Computed values

When CuLuO<sub>2</sub> (R-3m, #166) is calculated with r²SCAN, the average screening contribution to the O 1s shift is 1.52 eV.
When NbBe<sub>2</sub>LiO<sub>4</sub> (P6<sub>3</sub>/mmc, #194) (element: O) is calculated with r²SCAN, the average screening contribution to the O 1s shift is 1.82 eV.
When Mn<sub>4</sub>B<sub>6</sub>O<sub>13</sub> (I-43m, #217) (element: O) is calculated with r²SCAN, the average screening contribution to the O 1s shift is 2.58 eV.
We ran r²SCAN on In2O (Pa-3) and found that its average screening contribution to the O 1s shift is -0.13 eV.